First-principles data

According to r2SCAN meta-GGA, La5DyAl2 (Pmmn) has a density of 6.26 g/cm^3, an E_hull (compound itself excluded from the hull) of 16 meV/atom and a density of states at the Fermi level of 1.07 per eV per atom.
At the r²SCAN+U level, Li2NiCrO4 (P2/m) shows a maximum local moment m_max of 2.11 Bohr magnetons, a saturation magnetization of 0.68 T, a spin polarization ratio at the Fermi energy (absolute value) of 100 % and an E(lowest non-FM order) − E(FM) of 7 meV per magnetic atom.
At the r2SCAN meta-GGA level, Ni2ZnGe (Fm-3m) shows a CIELAB a* − b* of 0.00.
At the r2SCAN meta-GGA level, YPt2B (P6222) shows a density of 12.49 g/cm^3, an E_hull (compound itself excluded from the hull) of -83 meV/atom, a cohesive energy of 6.50 eV per atom and a density of states at the Fermi level of 0.20 per eV per atom.